First-principles data

1. rhombohedral Ca₂BiBr [R3̄m, No. 166], +2% [0001] uniaxial strain, lateral dimensions fixed: r²SCAN+SOC strain energy Es 1.437 meV/atom, uniaxial stress (+ tensile, − compressive) 0.694 GPa
2. orthorhombic zirconium molybdate [Pmn2₁, No. 31], +2% [010] uniaxial strain, lateral dimensions fixed: PET-OMAD-S (machine-learned potential) strain energy Es 1.380 meV/atom, uniaxial stress (+ tensile, − compressive) 1.128 GPa
3. trigonal In₂AlAsSb₂ [P3m1, No. 156], (0001) in-plane biaxial strain of +2%: N12 strain energy Es 7.274 meV/atom, mean in-plane normal stress in the tension-positive convention 1.888 GPa
4. rhombohedral InAl₄N₂P₃ [R3m, No. 160], (101̄0) in-plane biaxial strain of +1%: r²SCAN strain energy Es 2.226 meV/atom, mean in-plane normal stress in the tension-positive convention 2.050 GPa
5. hexagonal YTlSSe [P6̄m2, No. 187], -3.6% [0001] uniaxial strain, lateral dimensions fixed: WC strain energy Es 10.04 meV/atom, uniaxial stress (+ tensile, − compressive) -3.427 GPa
6. rhombohedral MgHg₆Te₇ [R3m, No. 160], +1.6% [0001] uniaxial strain, lateral dimensions fixed: PBEsol strain energy Es 1.787 meV/atom, uniaxial stress (+ tensile, − compressive) 1.038 GPa
7. InAlPAs [R3m], +0.5% biaxial strain in the (0001) plane: PET-MAD-S 1.6 (machine-learned potential) strain energy Es 0.558 meV/atom, mean in-plane normal stress in the tension-positive convention 0.715 GPa
8. cubic strontium hexafluorogermanate [Fm3̄m, No. 225], (111) in-plane biaxial strain of -2.4%: PBEsol strain energy Es 2.458 meV/atom, mean in-plane normal stress in the tension-positive convention -0.879 GPa
9. monoclinic BaSiP₂O₈ [C2/m, No. 12], -3% [010] uniaxial strain, lateral dimensions fixed: r²SCAN strain energy Es 11.50 meV/atom, uniaxial stress (+ tensile, − compressive) -10.09 GPa
10. K2YO6I [Fm-3m], +3% biaxial strain in the (001) plane: LDA strain energy Es 22.51 meV/atom, mean in-plane normal stress in the tension-positive convention 8.012 GPa
11. monoclinic YInGe₂O₇ [C2, No. 5], (001) in-plane biaxial strain of +2%: PBEsol strain energy Es 5.662 meV/atom, mean in-plane normal stress in the tension-positive convention 3.355 GPa
12. A15 V3Au [Pm-3n], +2.4% biaxial strain in the (001) plane: r²SCAN+SOC strain energy Es 20.59 meV/atom, mean in-plane normal stress in the tension-positive convention 9.265 GPa
13. tetragonal Cs₂SrF₄ [I4/mmm, No. 139], (001) in-plane biaxial strain of +1%: r²SCAN strain energy Es 1.067 meV/atom, mean in-plane normal stress in the tension-positive convention 0.697 GPa
14. tetragonal Zr₂TiAu [P4/mmm, No. 123], (100) in-plane biaxial strain of -1.6%: EAM (force field) strain energy Es 4.923 meV/atom, mean in-plane normal stress in the tension-positive convention -2.331 GPa
15. tetragonal BaNiSn₃ [I4mm, No. 107], (001) in-plane biaxial strain of +1%: PET-OMAD-S (machine-learned potential) strain energy Es 1.616 meV/atom, mean in-plane normal stress in the tension-positive convention 0.993 GPa
16. rhombohedral ordered In₀.₂₅Al₀.₇₅As₀.₅Sb₀.₅ [R3m, No. 160], +3% (0001) biaxial strain, out-of-plane dimension fixed: PBEsol strain energy Es 19.91 meV/atom, mean in-plane normal stress in the tension-positive convention 3.643 GPa